DFT results

When a (1 1 1)-oriented SrGa2B2O7 surface (Cmcm) is calculated with DFT-r2SCAN, the surface energy is 1.09 J/m2. When Mn2Si (P63/mmc) is calculated with DFT-r2SCAN, the largest atomic magnetic moment is 3.23 μB, the magnetization is 1.86 T, the magnitude of the spin polarization at the Fermi level is 33 % and the energy change from FM to the most stable non-FM ordering is 36 meV per magnetic atom. We ran DFT-r2SCAN on a (4 1 0)-oriented YPd4Si2 surface (Pnma) and found that its surface energy is 1.28 J/m2. We ran r²SCAN+U on Cu16ScIn7O32 (C2) and found that its calculated energy band gap is 0.66 eV. When a neutral vacancy on the scandium sublattice (V_{Sc}) in scandium tellurate (P321) is calculated with DFT-r2SCAN, the total magnetic moment change ΔM upon vacancy formation is 1 μB. When In3Se4 (R-3m) is calculated with DFT-r2SCAN, the formation energy from the elements is -0.65 eV/atom. We ran DFT-r2SCAN on PrMg6Si2 (P4/mmm) and found that its V/N is 21.7 Å^3/atom. When a (1 1 0)-oriented W2AlSi3 surface (P4mm) is calculated with DFT-r2SCAN, the E_vac − EF is 4.23 eV. When Fe3Ir13 (Im-3m) is calculated with DFT-r2SCAN (remark: the magnetic order is undecided), the net magnetization is 0.21 Bohr magnetons per atom. When a (3 1 2)-oriented Cd5TeSe4 surface (I-4) is calculated with r²SCAN+rVV10, the surface energy is 0.45 J/m2. When a (1 0 0)-oriented Cd4Te3Se surface (Pmm2) is calculated with r²SCAN+rVV10, the surface energy is 0.39 J/m2. We ran DFT-HSE06 on Ba4ZrTi3O12 (I4mm) and found that its formation energy from the elements is -3.27 eV/atom. When BaSm2Te4 (Pnma) is calculated with the study of doping limits (r²SCAN+rVV10, against HSE06's band edges), the n-type pinning energy below the CBM is -0.72 eV and the p-type doping limit relative to the valence band maximum is -0.40 eV. We ran DFT-HSE06 on Sr8Cu15AuO16 (C2/m) (no spin) and found that its ρ is 5.84 g/cm³. When InAlO3 (P63/mmc) is calculated with r²SCAN+rVV10, the shear modulus is 99 GPa and the Young's modulus is 257 GPa. When a neutral vacancy on the selenium sublattice (V_{Se}) in CuNb4Se8 (P63/mmc) (Se-rich) is calculated with r²SCAN+rVV10, the energy of formation is 2.88 eV. When the (010) surface of In5P3Te3 (Pc) is calculated with DFT-r2SCAN (remark: on (010), next to In and Te), the ΔE‡_diss from H2(g) (r²SCAN) is 0.946 eV, the r2SCAN activation energy for dissociation of adsorbed H2 is 1.01 eV, the transition-state energy ETS for dissociative adsorption of H2 (r²SCAN) is 0.95 eV and the E_ads(dissociated H2, adjacent fragments, r2SCAN) is 0.24 eV. When La3Ag4In4 (Immm) is calculated with DFT-r2SCAN, the net magnetization is 0.00 Bohr magnetons per atom. When a (2 1 0)-oriented ZrMoSi surface (Pnma) is calculated with DFT-r2SCAN (remark: on (210), with the saddle 0.43 eV below the gas), the ΔE‡_diss from NH3(g) (r²SCAN) is 0.00 eV. We ran DFT-r2SCAN on LaFe2Si2 (I4/mmm) and found that its shear modulus is 64 GPa and its Young's modulus is 158 GPa. We ran DFT-r2SCAN on PuNi2Ga (P63/mmc) and found that its V/N is 16.5 Å^3/atom. We ran r²SCAN+U on Li4Ni5Co3O16 (Cm) (remark: the magnetic order is undecided) and found that its largest atomic magnetic moment is 1.63 μB, its magnetization is 0.05 T and its energy change from FM to the most stable non-FM ordering is -15 meV per magnetic atom. When beryllium in an interstitial position (Be_{i}) in triclinic CaSi2O5 is calculated with the study of a defect (r²SCAN, against HSE06's band edges), the defect formation energy at mid-gap under the most favorable growth conditions is 1.72 eV and the energy to form the interstitial from its elemental reservoir at a mid-gap Fermi level is 0.17 eV. We ran DFT-r2SCAN on TlIn3Se4 (I422) (remark: no self-trapped carrier was found) and found that its EST (hole) is 0.00 eV. When a lead dopant on a tellurium site (Pb_{Te}) in Ga7Te10 (R32) is calculated with the study of a defect (r²SCAN+rVV10, against HSE06's band edges), the defect formation energy at mid-gap under the most favorable growth conditions is 1.30 eV. When ZrRuSb (F-43m) is calculated with r²SCAN+rVV10, the net magnetization is 0.00 Bohr magnetons per atom. We ran r²SCAN+U on LuTiO3 perovskite and found that its shear modulus is 75 GPa and its Young's modulus is 199 GPa. We ran DFT-r2SCAN on the (041) surface of Y3Mg2Pd3 (Cmcm) and found that its E_vac − EF is 3.47 eV. When KAu3In4 (Pnma) is calculated with DFT-r2SCAN, the formation energy from the elements is -0.29 eV/atom. We ran the study of doping limits (r²SCAN, against HSE06's band edges) on thulium oxysulfide (P-3m1) and found that its n-type pinning energy below the CBM is -0.50 eV and its p-type doping limit relative to the valence band maximum is -0.01 eV. We ran r²SCAN+U on Sr3MoO6 (R-3) and found that its shear modulus is 38 GPa and its Young's modulus is 101 GPa. When bismuth magnesium titanate (R3) is calculated with DFT-r2SCAN, the net magnetization is 0.00 Bohr magnetons per atom.